DFT results

compound & space group & case & method & result \\
\hline
Ac₂MnNiO₆ & C2/m & neutral Va_Ni center, 40-atom supercell & r2SCAN+rVV10 & M_tot per cell 16 Bohr magnetons; maximum atom-resolved spin moment 2.696 Bohr magnetons \\
Mg₂STe & I4̄2d & (110)-oriented surface, 4.3 Å thick film & r2SCAN meta-GGA & theoretical VBM–CBM gap 3.63 eV \\